Formula  Symmetry  Theory  Crystal density [g/cm³]  Energy relative to competing phases [meV per atom]  Cohesive energy Ec [eV atom⁻¹]
RbNbF6  Fm-3m, cubic  DFT-r2SCAN  2.31  28  4.94